DFT results

## WRh2Co, (100) slab, approximately 8 Å in thickness, {0001}-oriented with respect to the parent hexagonal axes
hybrid DFT (HSE06) results
density of states within about 0.2 eV of the Fermi level: 0.346 states/eV per atom
spin polarisation near the Fermi level: -20.72 %
largest spin moment on one atom: 2.012 μB

## FeAuSb4 [P2/m]
DFT (r2SCAN) results
volume: 23 Å³ per atom

## monoclinic CaZnTeO5(010) surface [C2/c], 9.2 Å thick layer
HISS+SOC results
ionization potential: 7.8 eV

## LaPdGeN [P4/nmm], (100) surface, 5.9 Å film
HISS results
remark: doubtful: it includes the strain energy of another functional's geometry
surface energy: 1.2 J/m²